First-principles data

Q: What does r²SCAN give for Al_Ga⁰ in ordered Ga₀.₂₅Al₀.₇₅As (Amm2, No. 38) (supercell of 64 atoms)?
A: The average outward breathing displacement of the defect's nearest neighbours is -0.002 Å and the maximum displacement of a host atom from its unrelaxed position is 0.003 Å.

Q: What does PBEsol give for V_Ga⁰ in ordered In₀.₅Ga₀.₅N (R3m, No. 160) (supercell of 28 atoms)?
A: The average outward breathing displacement of the defect's nearest neighbours is 0.327 Å and the maximum displacement of a host atom from its unrelaxed position is 0.385 Å.

Q: What does PBEsol give for Mg_Al⁰ (4-fold site) in magnesium aluminate (Imma, No. 74) (supercell of 28 atoms)?
A: The average outward breathing displacement of the defect's nearest neighbours is 0.116 Å and the maximum displacement of a host atom from its unrelaxed position is 0.124 Å.

Q: What does PBE give for As_P⁰ (site 3 of 3) in AsGa₆P₅ (Pmm2, No. 25) (supercell of 24 atoms)?
A: The average outward breathing displacement of the defect's nearest neighbours is 0.064 Å and the maximum displacement of a host atom from its unrelaxed position is 0.071 Å.

Q: What does r²SCAN give for Sn_Si⁰ (next to 4 Si) in ordered Sn₀.₁₂₅Si₀.₈₇₅ (P4̄3m, No. 215) (supercell of 32 atoms)?
A: The average outward breathing displacement of the defect's nearest neighbours is 0.177 Å and the maximum displacement of a host atom from its unrelaxed position is 0.177 Å.

Task: estimate the PBEsol result for V_N⁰ (next to 2 Ge and 1 Hf) in Ge₅HfN₈ (I4̄, No. 82) (supercell of 28 atoms).
Answer: average outward breathing displacement of the defect's nearest neighbours -0.177 Å and maximum displacement of a host atom from its unrelaxed position 0.314 Å

Q: What does PBE give for Si_Ge⁰ (site 3 of 4) in ordered Ge₀.₈Si₀.₂ (C2/m, No. 12) (supercell of 30 atoms)?
A: The average outward breathing displacement of the defect's nearest neighbours is -0.045 Å and the maximum displacement of a host atom from its unrelaxed position is 0.047 Å.

Q: What does PBE give for V_Sn⁰ in Ag₄In₂SbSn (Pmm2, No. 25) (supercell of 32 atoms)?
A: The average outward breathing displacement of the defect's nearest neighbours is -0.353 Å and the maximum displacement of a host atom from its unrelaxed position is 1.361 Å.

Task: estimate the PBEsol result for V_Ga⁰ (6-fold site) in AlGaO₃ (R3, No. 146) (supercell of 40 atoms).
Answer: average outward breathing displacement of the defect's nearest neighbours 0.104 Å and maximum displacement of a host atom from its unrelaxed position 0.534 Å

Q: What does PBE give for a neutral In vacancy (site 2 of 2) in In2GaAlSb4 (P3m1) (32-atom cell)?
A: The average outward breathing displacement of the defect's nearest neighbours is -0.396 Å and the maximum displacement of a host atom from its unrelaxed position is 0.436 Å.

Q: What does PBEsol give for V_Pb⁰ in Mg₅Pb (R32, No. 155) (supercell of 24 atoms)?
A: The average outward breathing displacement of the defect's nearest neighbours is -0.072 Å and the maximum displacement of a host atom from its unrelaxed position is 0.079 Å.

Task: estimate the PBE result for Si_Pd⁰ (11-fold site) in GePd₆Si₂ (P3, No. 143) (supercell of 27 atoms).
Answer: average outward breathing displacement of the defect's nearest neighbours -0.030 Å and maximum displacement of a host atom from its unrelaxed position 0.452 Å

Task: estimate the rev-vdW-DF2 result for V_Te⁰ in PtTe (R3̄m, No. 166) (supercell of 28 atoms).
Answer: average outward breathing displacement of the defect's nearest neighbours -0.014 Å and maximum displacement of a host atom from its unrelaxed position 0.200 Å

Q: What does r²SCAN give for V_O⁰ in anti-Ruddlesden-Popper Ca₄OSb₂ (supercell of 35 atoms)?
A: The average outward breathing displacement of the defect's nearest neighbours is 0.058 Å and the maximum displacement of a host atom from its unrelaxed position is 0.133 Å.

Q: What does PBEsol give for Hg_S⁰ in ordered Cd₀.₅Hg₀.₅S₀.₅Se₀.₅ (R3m, No. 160) (supercell of 28 atoms)?
A: The average outward breathing displacement of the defect's nearest neighbours is 0.307 Å and the maximum displacement of a host atom from its unrelaxed position is 0.467 Å.

Q: What does PBEsol give for a neutral Ge vacancy in GeSi2N4 (Imma) (28-atom cell)?
A: The average outward breathing displacement of the defect's nearest neighbours is 0.084 Å and the maximum displacement of a host atom from its unrelaxed position is 0.096 Å.

Task: estimate the PBE result for a neutral Ge vacancy (site 2 of 5) in SiGe7 (Amm2) (32-atom cell).
Answer: average outward breathing displacement of the defect's nearest neighbours -0.292 Å and maximum displacement of a host atom from its unrelaxed position 0.483 Å

Task: estimate the LDA result for V_O⁰ (3-fold site) in ordered Sn₀.₅Si₀.₅O₂ (P4̄2₁m, No. 113) (supercell of 24 atoms).
Answer: average outward breathing displacement of the defect's nearest neighbours -0.036 Å and maximum displacement of a host atom from its unrelaxed position 0.575 Å

Q: What does PBE give for a neutral O vacancy (6-fold site) in Sr2ScVO6 (I4/m) (30-atom cell)?
A: The average outward breathing displacement of the defect's nearest neighbours is 0.200 Å and the maximum displacement of a host atom from its unrelaxed position is 0.449 Å.

Q: What does LDA give for Cd_Zn⁰ in ordered Zn₀.₂₅Cd₀.₇₅Te (P4̄3m, No. 215) (supercell of 32 atoms)?
A: The average outward breathing displacement of the defect's nearest neighbours is 0.147 Å and the maximum displacement of a host atom from its unrelaxed position is 0.147 Å.

Q: What does PBEsol give for V_Mg⁰ in AlInMgO₄ (R3m, No. 160) (supercell of 28 atoms)?
A: The average outward breathing displacement of the defect's nearest neighbours is 0.124 Å and the maximum displacement of a host atom from its unrelaxed position is 0.135 Å.

Q: What does PBE+D3(BJ) give for a neutral S vacancy (site 1 of 4) in In2SeS (P1) (32-atom cell)?
A: The average outward breathing displacement of the defect's nearest neighbours is -0.281 Å and the maximum displacement of a host atom from its unrelaxed position is 0.455 Å.

Q: What does r²SCAN give for V_Mo⁰ (next to 6 Mo and 2 Ta) in MoTa (R3̄m, No. 166) (supercell of 32 atoms)?
A: The average outward breathing displacement of the defect's nearest neighbours is -0.037 Å and the maximum displacement of a host atom from its unrelaxed position is 0.090 Å.

Q: What does PBE give for V_Cl⁰ (site 3 of 4) in AgCl₂Na (P2/m, No. 10) (supercell of 24 atoms)?
A: The average outward breathing displacement of the defect's nearest neighbours is -0.416 Å and the maximum displacement of a host atom from its unrelaxed position is 1.009 Å.

Q: What does r²SCAN give for V_N⁰ (site 3 of 4) in ordered Hf₀.₂₅Zr₀.₅Ti₀.₂₅N (Pmm2, No. 25) (supercell of 32 atoms)?
A: The average outward breathing displacement of the defect's nearest neighbours is 0.056 Å and the maximum displacement of a host atom from its unrelaxed position is 0.078 Å.

Q: What does PBE give for V_C⁰ (next to 4 Ta and 2 Zr) in C₂TaZr (P4/mmm, No. 123) (biaxially strained by -1.6% in the (001) plane, cell of 32 atoms)?
A: The average outward breathing displacement of the defect's nearest neighbours is 0.095 Å and the maximum displacement of a host atom from its unrelaxed position is 0.124 Å.

Task: estimate the PBEsol result for a neutral Si vacancy (next to 9 Si, 3 Ti and 2 W) in TiWSi4 (F222) (36-atom cell).
Answer: average outward breathing displacement of the defect's nearest neighbours -0.044 Å and maximum displacement of a host atom from its unrelaxed position 0.169 Å

Task: estimate the PBEsol result for V_C⁰ (next to 3 Nb and 2 Ta) in ordered Ta₀.₅Nb₀.₅C (P6̄m2, No. 187) (supercell of 32 atoms).
Answer: average outward breathing displacement of the defect's nearest neighbours 0.019 Å and maximum displacement of a host atom from its unrelaxed position 0.116 Å

Q: What does PBEsol give for Hg_Cd⁰ (site 2 of 3) in ordered Cd₀.₇₅Hg₀.₂₅Te (Pm, No. 6) (supercell of 32 atoms)?
A: The average outward breathing displacement of the defect's nearest neighbours is 0.007 Å and the maximum displacement of a host atom from its unrelaxed position is 0.009 Å.

Task: estimate the PBEsol result for Ge_Se⁰ (next to 3 Ge and 3 Se) in GeSb₂Se₄ (R3̄m, No. 166) (supercell of 28 atoms).
Answer: average outward breathing displacement of the defect's nearest neighbours -0.112 Å and maximum displacement of a host atom from its unrelaxed position 0.280 Å

Q: What does PBEsol give for a neutral N vacancy (next to 3 Mo and 3 W) in WMo3N4 (P-3m1) (32-atom cell)?
A: The average outward breathing displacement of the defect's nearest neighbours is -0.013 Å and the maximum displacement of a host atom from its unrelaxed position is 0.070 Å.

Q: What does PBEsol give for V_Ge⁰ (site 3 of 5) in ordered Si₀.₅Ge₂.₅N₄ (Cc, No. 9) (supercell of 28 atoms)?
A: The average outward breathing displacement of the defect's nearest neighbours is 0.088 Å and the maximum displacement of a host atom from its unrelaxed position is 0.289 Å.